First-principles data

DFT-r2SCAN predicts that a slab model of the (001) surface of AuBi (about 12 Å thick, with Cu for the outermost Au) has a work function Φ of 4.2 eV.
OFR2 predicts that orthorhombic La$_4$Pt$_3$Au (#25) has an electronic DOS in a window of about ±0.4 eV centered on the Fermi energy of 0.784 states/eV per atom.